## indium arsenide (InAs) in F-43m, cubic, fully relaxed (001)[110] shear deformation
DFT-r2SCAN results
strain along the plane normal under 21% shear: 3.5 %
strain along the plane normal under 24.5% shear: 4.3 %
strain along the plane normal under 28% shear: 5.3 %
strain along the plane normal under 31.5% shear: 6.4 %
strain along the plane normal under 35% shear: 7.4 %
strain along the plane normal under 38.5% shear: 14.2 %

## germanium telluride (GeTe) in R3m, rhombohedral, polar rhombohedral phase, resolved shear on (10-11) in [-12-10], other stresses zero
DFT-r2SCAN results
strain along the plane normal under 5.7% shear: -0.3 %

## boron arsenide (BAs) in F-43m, cubic, biaxial tension, εxx = εyy, σzz = 0, z ⊥ (110)
DFT-r2SCAN results
ε⊥ at biaxial strain ε∥ = 0.8%: -0.2 %
ε⊥ at biaxial strain ε∥ = 2%: -0.5 %
ε⊥ at biaxial strain ε∥ = 4%: -0.8 %
ε⊥ at biaxial strain ε∥ = 6%: -1.0 %
ε⊥ at biaxial strain ε∥ = 8%: -1.2 %
ε⊥ at biaxial strain ε∥ = 10%: -1.3 %

## silicon carbide (SiC) in P6_3mc, hexagonal, 6H structure, (10-10)[-12-10] shear strain applied, other strain components free to relax
DFT-r2SCAN results
strain along the plane normal under 1.4% shear: 0.0 %
strain along the plane normal under 3.5% shear: 0.1 %
strain along the plane normal under 7% shear: 0.4 %
strain along the plane normal under 10.5% shear: 0.8 %
strain along the plane normal under 14% shear: 1.4 %
strain along the plane normal under 17.5% shear: 2.1 %